Computed values

Q: What does B2GP-PLYP-D3(BJ)//ωB97X-D3(BJ) give for the gas-phase dissociative ionization e⁻ + VH(OEt)3 → V(OEt)3 + H⁺ + 2 e⁻ (remark: not checked against measurements)?
A: The thermochemical threshold energy at 0 K is 15.87 eV.

Q: What does ωB97M-V//ωB97X-D3(BJ) give for the gas-phase ion-pair formation e⁻ + SeH(NHtBu) → SeH⁻ + NHtBu⁺ (rearranged) + e⁻ (remark: not checked against measurements)?
A: The thermochemical threshold energy at 0 K is 5.04 eV.

Task: estimate the CCSD(T)//ωB97X-D3(BJ) result for F-atom loss on electron ionization of gaseous FeF₂(CO)₂ (products: FeF(CO)₂⁺ + F + 2 e⁻) (remark: not checked against measurements).
Answer: thermochemical threshold energy at 0 K 12.26 eV

Q: What does B2GP-PLYP-D3(BJ)//ωB97X-D3(BJ) give for the gas-phase dissociative ionization e⁻ + Co(CO)2(NO)(PMe3) → Co(CO)(NO)(PMe3)⁺ + CO + 2 e⁻ (remark: not checked against measurements; an electronic state is unsure)?
A: The thermochemical threshold energy at 0 K is 8.92 eV.